DFT results

When a Ga dangling bond (backed by three N) near the interface of SiO2 on the polar faces of GaN (0.7 Å into the GaN from interface 1, the Ga face, (0001), of GaN against SiO2, total charge 0, reaction: among the atoms of Ga-H + HF, a step that breaks Ga-O and F-H and forms Ga-F and H-H) is calculated with r2SCAN (remark: one path at one site in one model; the H2 is bound to the site; an end point may not be fully relaxed; the path dips below its end; not checked against measurements), the reaction energy ΔEr (EFS − EIS) is -0.66 eV.

When a C DB backed by three Si atoms near the interface of SiO₂ with the polar faces of 4H-SiC, interface model 2 (0.8 Å into the 4H-SiC from interface 2, the C face, (000-1), of 4H-SiC against SiO2, total charge 0, reaction: C• + H2 → C-H + H) is calculated with RPBE (remark: one path at one site in one model; the same calculation in HSE06 missed its lab check), the reaction energy ΔEr (EFS − EIS) is -0.16 eV.

When an O vacancy near the interface of SiO₂ deposited on the polar faces of Al₀.₂₅Ga₀.₇₅N (3.0 Å into the amorphous SiO2 from interface 1, the metal face, (0001), of Al0.25Ga0.75N against SiO2, total charge 0, reaction: Si-Si + H2O → Si-OH + H-Si) is calculated with HSE06 (remark: one path at one site in one model; the molecule starts bonded to another atom; may include a change elsewhere in the stack; not checked against measurements), the reaction energy ΔEr (EFS − EIS) is 0.69 eV.

We ran r²SCAN+rVV10 on a regular Ga-O bond near the interface of HfO₂ on GaN(0001) (0.0 Å into the GaN from interface 1, the Ga face, (0001), of GaN against HfO2, total charge 0, reaction: among the atoms of Ga-O + H2, a step that breaks O-Hf, O-Hf, Hf-O, Hf-O, Hf-H, Hf-O, O-Hf and H-H and forms O-H, O-Hf, Hf-O, O-Hf, Hf-O, Hf-O, Hf-H and Hf-O) (remark: one path at one site in one model; may include a change elsewhere in the stack; not checked against measurements) and found that its reaction energy ΔEr (EFS − EIS) is -0.10 eV.

When a near-interface Ge dangling bond with three Ge back-bonds at HfO₂/Ge(001) (0.7 Å into the Ge from interface 2, the lower (001) face of Ge against HfO2, total charge 0, reaction: Ge-H + H′2 → Ge-H′ + HH′) is calculated with RPBE (remark: one path at one site in one model; an end point may not be fully relaxed; the path dips below its start; not checked against measurements), the reaction energy ΔEr (EFS − EIS) is 0.00 eV.

When a Ge dangling bond (backed by two Ge and one Si) near the interface of SiO2 on relaxed Si0.25Ge0.75(001) (0.5 Å into the Si0.25Ge0.75 from interface 2, total charge 0, reaction: Ge• + H2O → Ge-OH + H) is calculated with HSE06 (remark: one path at one site in one model; the released atom ends up bonded, not free; an end point may not be fully relaxed; the path dips below its end; not checked against measurements), the reaction energy ΔEr (EFS − EIS) is 1.66 eV.